Computed values

Calculations on LuNbO4 (P-4m2) (at 10 GPa) with HSE06 hybrid DFT yield a computed Eg (direct) of 3.541 eV. With rSCAN, we obtain for Ga3AlP4 (P3m1) (+2% uniaxial strain along [0001], other dimensions held) an effective mass of electrons of 0.30 m₀. Calculations on KPdS6I (P312, #149) with DFT (PBEsol) yield an average DOS within approximately ±0.2 eV of the Fermi level of 0.628 states/eV per atom. With DFT-LDA, we obtain for CoCuIn (P3m1, #156) (under biaxial strain of -0.5% in the (0001) plane) a strain component in the direction normal to (0001) of 0.352 %. Calculations on Sc2Pd3Al3 (P-4m2, #115) with DFT (PBEsol) yield a lowest optical-branch frequency at the BZ center (negative for an imaginary mode) of 56.52 cm^-1. Calculations on WHfO4 (Cmmm) (+1.2% biaxial strain in the (001) plane) with DFT (PBE) yield a computed band-gap energy of 0.00 eV. With DFT (PBE), we obtain for a sheet of ReSSe a lowest optical-branch frequency at the BZ center (negative for an imaginary mode) of 150.9 cm^-1. With PW91, we obtain for gray tin (Sn) an average DOS within approximately ±0.2 eV of the Fermi level of 0.065 states/eV per atom. With DFT-LDA, we obtain for SnC (P63mc, #186) a directionally averaged hole effective mass (harmonic mean) of 0.253 m₀. With DFT (PBE), we obtain for Pb2HfTiO6 (Fm-3m, #225) (under biaxial strain of +2% in the (001) plane) a directionally averaged hole effective mass (harmonic mean) of 0.430 m₀. Calculations on PtCuAsS2 (Cmc21, #36) (-2.4% uniaxial deformation along [010]) with optB88-vdW yield a computed band-gap energy of 0.00 eV. With DFT (PBE), we obtain for hexagonal BaVSe3 (+2% equibiaxial strain in (0001), other strain components zero) a mean nearest-neighbour distance of 2.735 Å, a shortest V–neighbor distance in the first coordination shell of 2.525 Å and a distance from V to its farthest first-shell neighbor of 2.525 Å.